First-principles data

When orthorhombic CuCo3O4 (Cmcm, No. 63) is calculated with r2SCAN+U, the heat of formation is -1.11 eV atom⁻¹.